DFT results

DFT (r2SCAN) run on In-Ga-Zn oxide (amorphous, 1:1:4 metal atomic ratio), O atom (bonded to 3 Zn; to 4 Zn without the defect; 2.97 Å from the defect) at an O vacancy holding one H (charge +1; as H on metal; the missing O was bonded to 1 Ga and 3 Zn; nearest metals Ga at 1.7 Å, Zn at 1.9 Å, Zn at 2.5 Å, Zn at 2.6 Å and Zn at 3.2 Å) (remark: such values missed their lab check; a learned potential made the glass; includes a lasting rearrangement of the glass) finished: NQCC C_Q for ¹⁷O = 4.13 MHz, quadrupolar asymmetry parameter η_Q = 0.32
ωB97M-V//ωB97X-D3(BJ) run on gas-phase dissociative electron attachment e⁻ + HfCp2H2 → HfCp2H⁻ + H (remark: not checked against measurements; a ground state's spin is unsure) finished: thermochemical threshold at 0 K = 3.06 eV
r2SCAN-D4//ωB97X-D3(BJ) run on gas-phase dissociative electron attachment e⁻ + Zr(OMe)4(OH2) → Zr(OMe)3(OH2)⁻ + OCH3 (remark: not checked against measurements) finished: thermochemical threshold at 0 K = 4.42 eV
rev-vdW-DF2 run on MoO2(CH3)I* dissociation into MoO2I* and CH3* on Mo(321) (remark: this method missed its lab check; only an estimate, as no saddle converged) finished: activation energy from the adsorbed reactant = 0.63 eV
optB88-vdW//rev-vdW-DF2 run on PtF6* + H* → PtF5* + HF* on the Si-terminated PtSi(011) surface (b < a < c) (remark: this method puts whole depositions too far uphill) finished: ΔE_r (each adsorbed species calculated separately) = -0.23 eV
PBE0-D3(BJ)//ωB97X-D3(BJ) run on electron-induced dipolar dissociation of gaseous RuF(OH) into F⁻ and Ru(OH)⁺ (remark: not checked against measurements) finished: thermochemical threshold at 0 K = 9.48 eV
B2GP-PLYP-D3(BJ)//ωB97X-D3(BJ) run on gaseous Ga(OH)2, name: dihydroxogallium (remark: not checked against measurements) finished: first vertical ionization energy = 8.72 eV, IP_ad = 7.74 eV, vertical first electron affinity = 1.55 eV, adiabatic electron affinity = 2.02 eV, vertical detachment energy of the anion = 2.45 eV
DFT (r2SCAN) run on c-Si, Si vacancy adjacent to the Li interstitial, μ_tot(q = +1) = 2 μB, μ_tot(q = 0) = 3 μB (remark: the spin is unsure; this method missed its lab check) finished: (0/+1) donor level above the valence band = 0.00 eV, (0/+1) donor level below the conduction band = 0.77 eV
r2SCAN with semicore states run on In-Ga-Zn oxide (amorphous, 2:2:1 metal atomic ratio), O atom (bonded to 2 Ga and 1 Zn at 1.87 to 2.10 Å), defect-free, melt-quenched sample 2 (remark: such values missed their lab check; a learned potential made the glass) finished: NQCC C_Q for ¹⁷O = 5.02 MHz
PBEsol on r2SCAN geometries run on Na interstitial in a-TeO2, E_F at midgap (remark: not checked against measurements; a learned potential made the glass) finished: energetically favored charge state = 1 e
DFT (r2SCAN) run on Mn substituting for Al at the Σ5 (310)[001] symmetric tilt grain boundary in L1_2-Al3Sc, solute on the Al site 0.4 Å away from the interface plane, boundary area of 1.06 nm² per solute atom (remark: not checked against measurements) finished: impurity segregation energy with respect to a substitutional lattice site in bulk Al3Sc (negative if bound) = -0.34 eV
ωB97M-V/C-PCM//B3LYP-D4 run on H3PO4 attack on the germanium model cluster Ge(GeH3)(OH)2-GeH3 with Ge–Ge bond rupture in aqueous solution, 3 additional explicit H₂O, etchant at 1 mol L⁻¹, alternative pathway (direct, no adduct) rather than the lowest found (remark: this method missed its lab check; ωB97M-V's barriers for Ge and SiGe are far above those from measured etch rates) finished: ΔG‡ at 25 °C (maximum rise in G from the reactants or any prior minimum) = 138.9 kJ/mol
transition-state theory on rev-vdW-DF2//r2SCAN+rVV10 run on clean Si(001)-2×1 having a lone antimony atom in the subsurface position just under the site, reaction PH3(g) → PH2* + H* (dissociative adsorption) at the two atoms of one dimer (bare Si and bare Si), 2.36 nm² supercell (remark: r2SCAN+rVV10 missed its lab check on barriers) finished: log10 k (s⁻¹) for barrier crossing from the adsorbed state, 800 °C = 9.4, log10 k (s⁻¹) for barrier crossing from the adsorbed state, 1000 °C = 9.9
DFT (r2SCAN) run on diamond-cubic Ge, substitutional C impurity adjacent to the F interstitial, at the measured lattice, charge -1, atom: F with 4 Ge at 2.11 to 2.58 Å and 1 C at 2.67 Å, part of the defect finished: ground-state Bader charge of F = -0.83 e
r2SCAN on r2SCAN+rVV10 geometries run on clean InP(110) surface, adsorbed product of the step Hf(NMe2)4 → Hf(NMe2)3* + NMe2*, at a coverage of 0.68/nm² (remark: the product may have lower forms) finished: ΔE_vac relative to the adsorbate-free surface = -0.96 eV
ωB97X-D3(BJ) run on gaseous In(iPr)2, name: diisopropylindium finished: E_ZPE = 5.049 eV